{"formula": "BaPdO3", "sg": "C2/m, #12", "xc": "mBJ", "remark": "doubtful", "mean electron effective mass [electron masses]": 1.44}
{"formula": "In2GaAlS6", "sg": "C2/c, #15", "xc": "PBEsol", "mean electron effective mass [electron masses]": 0.28}
{"formula": "Cd3ZnS3Se", "sg": "Cm", "xc": "r2SCAN+D3(BJ)", "mean electron effective mass [electron masses]": 0.15}
{"formula": "Ba4AlIn3Sn4H4", "sg": "P3m1", "xc": "PBEsol", "remark": "doubtful", "mean electron effective mass [electron masses]": 0.31}
{"formula": "RbSr2TaO5", "sg": "Immm, #71", "xc": "r2SCAN+rVV10", "mean electron effective mass [electron masses]": 1.45}
{"formula": "Ag3I2ClBr6", "sg": "C2/m", "xc": "PBEsol", "remark": "doubtful: the gap is so narrow that the bands may be inverted", "mean electron effective mass [electron masses]": 0.23}
{"formula": "Na4Ta3NbSe6Te2", "sg": "Cm, #8", "xc": "PBEsol", "remark": "doubtful", "mean electron effective mass [electron masses]": 0.48}
{"formula": "Ir4Bi3AsS4", "sg": "R3, #146", "xc": "mBJ", "mean electron effective mass [electron masses]": 0.63}